DFT-r2SCAN gives a (11-1)-oriented surface of KNdW2O8 in No. 12 (terminated by O over O) (remark: 4f levels left out) a calculated electronic band gap of the surface of 4.10 eV.
r2SCAN+rVV10 with HSE06 band edges gives the Vac_Se defect in ordered Hg0.25Zn0.75Se in No. 31 (2a position (0, 0.16, 0.4), optimal growth conditions for forming this defect) (remark: further charges may be stable) a defect formation energy at mid-gap of 1.86 eV.
r2SCAN+rVV10 with HSE06 band edges gives Li on Sn's site in α-SnSe in Pnma an E(0/−) - E_VBM of 0.01 eV.
r2SCAN+rVV10 gives a (310)-oriented surface of AgTaO(SeO3)2 in No. 63 (terminated by OSe (out of O2Se) over 2 O, half a plane of Ag, Se, 2 O, O (out of O2Se) and Ta2O2) a vertical relaxation of surface selenium (negative towards the centre of the slab) of 0.06 Å and a vertical relaxation of surface oxygen (negative towards the centre of the slab) of 0.67 Å.
r2SCAN with HSE06 band edges predicts that Al on Zn's site in HgZnS2 in Cm (site 2a at 0.49 0 0.48) has an E(+/0) - E_VBM of 1.51 eV and an E_CBM - E(+/0) of 0.01 eV.
r2SCAN with HSE06 band edges predicts that the Mg_Ga defect in RbGaCr2O8 in No. 12 (remark: further charges may be stable) has an unpaired-electron count n_unp at a net charge of 0 of 1 and an unpaired-electron count n_unp at a net charge of -1 of 0.00.
r2SCAN with HSE06 band edges predicts that the Cu_Hg defect in Cu2HgSiSe4 in No. 31 (remark: further charges may be stable) has an unpaired-electron count n_unp at a net charge of 0 of 1 and an unpaired-electron count n_unp at a net charge of -1 of 0.00.
DFT-r2SCAN gives the neutral Vac_Lu defect in Gd5Lu3O12 in No. 24 (Wyckoff 4a, (x, y, z) = (0.53, 0, 0.25), Lu-rich chemical potentials) an unrelaxed E_form of 15.44 eV and a ΔM_tot of -1 Bohr magnetons.
r2SCAN+U predicts that a random solid solution of Ta2V0.75Cr0.25O6 in No. 136 has a mixing enthalpy of -1.0 meV/atom, a regular-solution coefficient of the mixing energy of -0.049 eV per shared site, a crystal density of 8.09 g/cc and a (V − V_Vegard)/V_Vegard of -0.1 %.
r2SCAN with HSE06 band edges predicts that the O_N defect in Be2PN3 in No. 36 (Wyckoff site 8b, x = 0.16, y = 0.17, z = 0.38, growth conditions minimizing the defect formation energy) (remark: further charges may be stable) has a defect formation energy at mid-gap of 1.21 eV.
DFT-HSE06 predicts that the (010) surface of Ba5Mo2N7 in P-1 (ending in Ba over N, from the bulk band edges) (remark: The ionisation energy lies outside the usual range, so it may be wrong) has an ionization potential of 1.86 eV.
r2SCAN with HSE06 band edges predicts that the Ga_i defect in α-AgGaO2 in No. 166 (remark: further charges may be stable) has a 300 K emission peak width (FWHM) for capture of a CBM electron by the +2 charge state of 0.35 eV.
r2SCAN with HSE06 band edges gives the Si_i defect in ZrSi2O6 in No. 15 an unpaired-electron count n_unp at a net charge of +4 of 0.00, an unpaired-electron count n_unp at a net charge of +2 of 0.00, an unpaired-electron count n_unp at a net charge of +1 of 1, an unpaired-electron count n_unp at a net charge of 0 of 0.00, an unpaired-electron count n_unp at a net charge of -1 of 1 and an unpaired-electron count n_unp at a net charge of -2 of 0.00.
DD-RSH-CAM predicts that In on Cd's site in AgCdInSe3 in Cm has an E(+/0) - E_VBM of 1.08 eV and an E_CBM - E(+/0) of 0.01 eV.
DFT-r2SCAN predicts that a (210)-oriented surface of MgCuP in No. 62 (terminated by P over Mg) has a directionally averaged tensile surface stress of 1.4 N/m.
DFT-HSE06 gives a (110)-oriented surface of Ga8BiAs7 in No. 216 (terminated by Ga over Ga2As4, from the bulk band edges) an EA of 4.38 eV.
DFT-HSE06 gives a (100)-oriented surface of Ba2ZnAsN in No. 11 (terminated by BaN over Ba, from the bulk band edges) an ionization potential of 2.24 eV.
DFT-HSE06 gives the Al_Ge defect in Mg2GeSiN4 in No. 31 (remark: further charges may be stable) an E(0/−) - E_VBM of 0.75 eV and an E_CBM - E(0/−) of 3.22 eV.
r2SCAN with HSE06 band edges predicts that the Ge_Sn defect in Ta2RuPtSn2 in No. 122 (under the most favorable growth conditions for the defect) has a formation energy E_f of the defect with charge 0 for a Fermi level at the top of the valence band of 0.16 eV.
DFT-HSE06 gives a (001)-oriented surface of alpha-NiMoO4 in No. 12 (terminated by O (out of 3 O) over Mo, from the bulk band edges) an ionization potential of 8.87 eV.
r2SCAN+rVV10 gives Ba4RhAu in No. 15 an average volume per atom of 43.6 Å^3/atom.
r2SCAN+U gives a (100)-oriented surface of Cs3Co(NO2)6 in No. 202 (terminated by half a plane of Cs over 2 O) an energy of filled surface states above the top of the valence band of 0.12 eV and a directionally averaged tensile surface stress of 0.1 N/m.
DFT-HSE06 predicts that a (100)-oriented surface of CuAuF4 in No. 2 (terminated by half a plane of Cu over F, from the bulk band edges) has an EA of 5.27 eV.
r2SCAN with HSE06 band edges gives K on Ba's site in BaCa2Si3O9 in P-1 (in the growth that favours it most) (remark: further charges may be stable) a formation energy E_f of the defect with charge +1 for a Fermi level at the top of the valence band of 1.18 eV, a formation energy E_f of the defect with charge 0 for a Fermi level at the top of the valence band of 0.83 eV and a formation energy E_f of the defect with charge -1 for a Fermi level at the top of the valence band of 2.50 eV.